{"formula": "AgBiSnS3", "sg": "P21/m, no. 11", "xc": "HSE06", "computed least direct gap [eV]": 1.60, "computed band gap with spin-orbit coupling [eV]": 1.25, "computed least direct gap with spin-orbit coupling [eV]": 1.25}